HISS predicts that a K atom occupying a Sr lattice site (11-fold site) in Sn₄Sr₃Sb (I4/mcm) (site fraction 1/12) has a density of states within about 0.4 eV of the Fermi level of 0.423 states/eV per atom.